Computed values

We ran r2SCAN on r2SCAN+rVV10 geometries on one NH3 molecule in OSG (SiCOH) with two methyl groups per three Si atoms (modeled as Si27C18O45H54) (at the limiting aperture of a single model cell, centered 1.9 Å from the closest atom of the undeformed glass, with a nearest contact of 2.11 Å from diffusant H to network H) (remark: not checked against measurements; the glass is a bond-switching model; what the saddle joins is unconfirmed; the barrier is only a lower bound for its path; a lower path may be missing) and found that its activation energy of permeability (peak of the lowest-barrier path across the glass, gas-phase reference) is 0.13 eV and its overall diffusion barrier along the optimal minimum-energy path (MEP) through the glass, referenced to the lowest-energy site is 0.34 eV.

When one CH4 molecule in SiO2 in a low-density amorphous state is calculated with rev-vdW-DF2 on r2SCAN+rVV10 geometries (remark: not checked against measurements; the glass is a bond-switching model), the permeation energy barrier ΔE_perm (top of the easiest pathway through the glass, with the free gas as zero), median value for 5 cells is 0.19 eV and the overall diffusion barrier along the optimal minimum-energy path (MEP) through the glass, referenced to the lowest-energy site (5-cell median) is 0.52 eV.

When one He atom in a-TiO2 (at the migration bottleneck of one glass model, inside a ring with 5 Ti and 5 O members, centred 1.73 Å from the nearest atom before gas insertion, tightest contact 2.04 Å from guest He to host O) is calculated with r2SCAN+rVV10 (remark: not checked against measurements; a learned potential made the glass), the activation energy of permeability (peak of the lowest-barrier path across the glass, gas-phase reference) is 1.25 eV, the overall diffusion barrier along the optimal minimum-energy path (MEP) through the glass, referenced to the lowest-energy site is 1.12 eV and the permeation-barrier zero-point correction ΔE_ZPE is 0.08 eV.

When one He atom in hydrogen-free a-SiOC containing 9 at.% carbon (Si42C10O64 cell) (at the migration bottleneck of one glass model, inside a ring with 6 Si, 1 C and 5 O members, centred 1.78 Å from the nearest atom before gas insertion, tightest contact 2.16 Å from guest He to host O) is calculated with r2SCAN on r2SCAN+rVV10 geometries (remark: not checked against measurements; the glass is a bond-switching model), the activation energy of permeability (peak of the lowest-barrier path across the glass, gas-phase reference) is 0.73 eV and the overall diffusion barrier along the optimal minimum-energy path (MEP) through the glass, referenced to the lowest-energy site is 0.73 eV.

We ran rev-vdW-DF2 on r2SCAN+rVV10 geometries on one Kr atom in a-ZrO2 (remark: not checked against measurements; a learned potential made the glass; may be too low, as a cell with no path isn't counted; in some cells a lower path may be missing, or one of the path's saddles is unconfirmed, so the barrier may be too low) and found that its permeation energy barrier ΔE_perm (top of the easiest pathway through the glass, with the free gas as zero), median value for 4 cells is 6.18 eV and its overall diffusion barrier along the optimal minimum-energy path (MEP) through the glass, referenced to the lowest-energy site (4-cell median) is 4.09 eV.

We ran r2SCAN+rVV10 on one H2 molecule in BPSG with an atomic ratio B:P:Si = 3:2:14 (modeled as Si28B6P4O75) (migration bottleneck in a single cell, within a ring of 5 Si, 1 B, 1 P and 7 O, nearest atom of the unperturbed glass 2.1 Å from the center, H–O the shortest contact at 2.38 Å) (remark: not checked against measurements; the glass is a bond-switching model) and found that its activation energy of permeability (peak of the lowest-barrier path across the glass, gas-phase reference) is 0.24 eV, its overall diffusion barrier along the optimal minimum-energy path (MEP) through the glass, referenced to the lowest-energy site is 0.36 eV and its permeation-barrier zero-point correction ΔE_ZPE is 0.11 eV.

We ran r2SCAN+rVV10 on one CH4 molecule in a-C:H with a hydrogen content of 36 at.% (simulation cell C96H54) (remark: not checked against measurements; the glass is a bond-switching model; in some cells a lower path may be missing) and found that its permeation energy barrier ΔE_perm (top of the easiest pathway through the glass, with the free gas as zero), median value for 5 cells is 2.41 eV, its ZPE-corrected permeation barrier (highest point on the lowest-barrier path through the glass, relative to the free gas, median of 5 cells) is 2.57 eV, its overall diffusion barrier along the optimal minimum-energy path (MEP) through the glass, referenced to the lowest-energy site (5-cell median) is 2.56 eV and its ZPVE-corrected diffusion energy barrier (top of the easiest percolation path through the glass, lowest-energy site taken as zero, median over 5 cells) is 2.69 eV.

When one CO2 molecule in amorphous Si:H at 10 at.% H concentration (cell composition H12Si108) is calculated with r2SCAN on r2SCAN+rVV10 geometries (remark: not checked against measurements; a learned potential made the glass; for the intact gas, which may also react with the glass; may be too low, as a cell with no path isn't counted), the barrier to permeation (highest point of the easiest path through the glass, relative to the free gas, median from one cell) is 1.79 eV and the barrier to diffusion (highest point of the easiest path through the glass, relative to the lowest site, median from one cell) is 1.36 eV.

We ran rev-vdW-DF2 on r2SCAN+rVV10 geometries on one CO2 molecule in amorphous SiO2 (OH/Si = 1/6, modeled as Si36O75H6) (at the migration bottleneck of one glass model, inside a ring with 10 Si and 10 O members, centred 2.44 Å from the nearest atom before gas insertion, tightest contact 2.59 Å from guest C to host O) (remark: not checked against measurements; the glass is a bond-switching model) and found that its activation energy of permeability (peak of the lowest-barrier path across the glass, gas-phase reference) is 0.44 eV and its overall diffusion barrier along the optimal minimum-energy path (MEP) through the glass, referenced to the lowest-energy site is 0.88 eV.

When one H2 molecule in a-Si4O5N2 is calculated with rev-vdW-DF2 on r2SCAN+rVV10 geometries (remark: not checked against measurements; a learned potential made the glass; in some cells the top is approximate, as no saddle converged), the permeation energy barrier ΔE_perm (top of the easiest pathway through the glass, with the free gas as zero), median value for 5 cells is 0.61 eV and the overall diffusion barrier along the optimal minimum-energy path (MEP) through the glass, referenced to the lowest-energy site (5-cell median) is 0.76 eV.

When one CO2 molecule in organosilicate glass (SiCOH) with one methyl group to each Si (modelled as Si22C22O33H66) (at one cell's bottleneck, centred 1.48 Å from the nearest atom of the undisturbed glass, closest contact O to H 2.48 Å) is calculated with r2SCAN on r2SCAN+rVV10 geometries (remark: not checked against measurements; the glass is a bond-switching model), the activation energy of permeability (peak of the lowest-barrier path across the glass, gas-phase reference) is 0.33 eV and the overall diffusion barrier along the optimal minimum-energy path (MEP) through the glass, referenced to the lowest-energy site is 0.44 eV.

We ran rev-vdW-DF2 on r2SCAN+rVV10 geometries on one H2 molecule in a-Al2SiO5 (remark: not checked against measurements; a learned potential made the glass) and found that its permeation energy barrier ΔE_perm (top of the easiest pathway through the glass, with the free gas as zero), median value for 5 cells is 1.26 eV.

When one HF molecule in amorphous SiOCN with 11% H (modelled as Si40O40N18C10H14) is calculated with r2SCAN+rVV10 (remark: not checked against measurements; the glass is a bond-switching model; for the intact gas, which may also react with the glass; in some cells one of the path's saddles is unconfirmed, so the barrier may be too low, or the gas only turns or shifts at the saddle), the permeation energy barrier ΔE_perm (top of the easiest pathway through the glass, with the free gas as zero), median value for 5 cells is -0.22 eV, the ZPE-corrected permeation barrier (highest point on the lowest-barrier path through the glass, relative to the free gas, median of 5 cells) is -0.19 eV, the overall diffusion barrier along the optimal minimum-energy path (MEP) through the glass, referenced to the lowest-energy site (5-cell median) is 0.60 eV and the ZPVE-corrected diffusion energy barrier (top of the easiest percolation path through the glass, lowest-energy site taken as zero, median over 5 cells) is 0.59 eV.

We ran r2SCAN+rVV10 on one HF molecule in hydrogenated amorphous silicon-carbon alloy (a-SiC:H) with 42 at.% H (model composition Si40C44H60) (at the limiting aperture of a single model cell, centered 1.34 Å from the closest atom of the undeformed glass, with a nearest contact of 1.24 Å from diffusant H to network H) (remark: not checked against measurements; the glass is a bond-switching model) and found that its activation energy of permeability (peak of the lowest-barrier path across the glass, gas-phase reference) is 0.09 eV, its overall diffusion barrier along the optimal minimum-energy path (MEP) through the glass, referenced to the lowest-energy site is 0.54 eV and its permeation-barrier zero-point correction ΔE_ZPE is 0.05 eV.

When one Kr atom in amorphous carbon-doped silicon oxide (SiCOH) with a methyl/Si molar ratio of one third (represented by Si30C10O55H30) (one amorphous cell, at the diffusion path's bottleneck, nearest atom 1.52 Å from its center in the gas-free matrix, minimum penetrant–matrix distance Kr–H 2.78 Å) is calculated with rev-vdW-DF2 on r2SCAN+rVV10 geometries (remark: not checked against measurements; the glass is a bond-switching model), the activation energy of permeability (peak of the lowest-barrier path across the glass, gas-phase reference) is 0.14 eV and the overall diffusion barrier along the optimal minimum-energy path (MEP) through the glass, referenced to the lowest-energy site is 0.38 eV.

We ran r2SCAN on r2SCAN+rVV10 geometries on one Xe atom in amorphous Si44N62H26 (a model of SiN:H at 20 at.% H concentration) (remark: not checked against measurements; the glass is a bond-switching model) and found that its permeation energy barrier ΔE_perm (top of the easiest pathway through the glass, with the free gas as zero), median value for 5 cells is 6.42 eV.

We ran rev-vdW-DF2 on r2SCAN+rVV10 geometries on one Kr atom in hydrogenated amorphous silicon carbonitride (SiCN:H) with 39% H (modelled as Si36N22C28H54) (remark: not checked against measurements; the glass is a bond-switching model) and found that its permeation energy barrier ΔE_perm (top of the easiest pathway through the glass, with the free gas as zero), median value for 5 cells is 1.00 eV and its overall diffusion barrier along the optimal minimum-energy path (MEP) through the glass, referenced to the lowest-energy site (5-cell median) is 1.03 eV.

We ran r2SCAN+rVV10 on one H2 molecule in amorphous HfO2 (at one cell's bottleneck, in a ring of 5 Hf and 5 O atoms, centred 0.88 Å from the nearest atom of the undisturbed glass, closest contact H to O 1.74 Å) (remark: not checked against measurements; a learned potential made the glass; bonds of the glass change; for the intact gas, which may also react with the glass) and found that its activation energy of permeability (peak of the lowest-barrier path across the glass, gas-phase reference) is 1.26 eV, its overall diffusion barrier along the optimal minimum-energy path (MEP) through the glass, referenced to the lowest-energy site is 1.06 eV and its permeation-barrier zero-point correction ΔE_ZPE is 0.19 eV.

When one Kr atom in amorphous sp²-bonded BN (at one cell's bottleneck, in a ring of 7 B and 7 N atoms, centred 0.92 Å from the nearest atom of the undisturbed glass, closest contact Kr to B 1.93 Å) is calculated with rev-vdW-DF2 on r2SCAN+rVV10 geometries (remark: not checked against measurements; the glass is a bond-switching model; bonds of the glass change), the activation energy of permeability (peak of the lowest-barrier path across the glass, gas-phase reference) is 6.19 eV and the overall diffusion barrier along the optimal minimum-energy path (MEP) through the glass, referenced to the lowest-energy site is 6.43 eV.

We ran r2SCAN+rVV10 on one Ne atom in a-AlN (remark: not checked against measurements; a learned potential made the glass) and found that its permeation energy barrier ΔE_perm (top of the easiest pathway through the glass, with the free gas as zero), median value for 5 cells is 4.02 eV and its ZPE-corrected permeation barrier (highest point on the lowest-barrier path through the glass, relative to the free gas, median of 5 cells) is 4.08 eV.

We ran r2SCAN on r2SCAN+rVV10 geometries on one Ar atom in a-Al3O3N (bottleneck in one glass model, ring made of 6 Al, 2 N and 4 O atoms, centred 0.66 Å from the nearest unperturbed host atom, closest guest–host contact Ar–Al at 2.27 Å) (remark: not checked against measurements; a learned potential made the glass; bonds of the glass change) and found that its activation energy of permeability (peak of the lowest-barrier path across the glass, gas-phase reference) is 5.88 eV and its overall diffusion barrier along the optimal minimum-energy path (MEP) through the glass, referenced to the lowest-energy site is 3.35 eV.

We ran PBE0-D3(BJ) on r2SCAN+rVV10 geometries on one Ar atom in a-SiCN:H with 21 at.% H (modeled as Si46N32C26H28) (at the bottleneck of one simulation cell, in a ring of 8 Si, 4 C and 4 N atoms, centered 1.57 Å from the nearest atom of the unperturbed glass, shortest contact Ar–H 2.12 Å) (remark: not checked against measurements; the glass is a bond-switching model) and found that its activation energy of permeability (peak of the lowest-barrier path across the glass, gas-phase reference) is 1.84 eV and its overall diffusion barrier along the optimal minimum-energy path (MEP) through the glass, referenced to the lowest-energy site is 2.11 eV.

When one N2 molecule in organosilicate glass (SiCOH) with CH2 as a quarter of its bridges (modelled as Si32C16O48H32) (at one cell's bottleneck, in a ring of 9 Si, 3 C and 6 O atoms, centred 0.67 Å from the nearest atom of the undisturbed glass, closest contact N to H 2.25 Å) is calculated with r2SCAN on r2SCAN+rVV10 geometries (remark: not checked against measurements; the glass is a bond-switching model), the activation energy of permeability (peak of the lowest-barrier path across the glass, gas-phase reference) is 1.30 eV and the overall diffusion barrier along the optimal minimum-energy path (MEP) through the glass, referenced to the lowest-energy site is 1.36 eV.

When one CO molecule in P-doped silica glass (PSG, atomic P/Si = 1/8, Si32P4O74 supercell) (at the migration bottleneck of one glass model, inside a ring with 9 Si, 1 P and 10 O members, centred 2.22 Å from the nearest atom before gas insertion, tightest contact 2.46 Å from guest C to host O) is calculated with PBE0-D3(BJ) on r2SCAN+rVV10 geometries (remark: not checked against measurements; the glass is a bond-switching model), the activation energy of permeability (peak of the lowest-barrier path across the glass, gas-phase reference) is 0.96 eV and the overall diffusion barrier along the optimal minimum-energy path (MEP) through the glass, referenced to the lowest-energy site is 1.33 eV.

When one H2 molecule in a-Nb2O5 (at the migration bottleneck of one glass model, inside a ring with 6 Nb and 6 O members, centred 2.03 Å from the nearest atom before gas insertion, tightest contact 2.04 Å from guest H to host O) is calculated with rev-vdW-DF2 on r2SCAN+rVV10 geometries (remark: not checked against measurements; a learned potential made the glass), the activation energy of permeability (peak of the lowest-barrier path across the glass, gas-phase reference) is 0.87 eV and the overall diffusion barrier along the optimal minimum-energy path (MEP) through the glass, referenced to the lowest-energy site is 0.89 eV.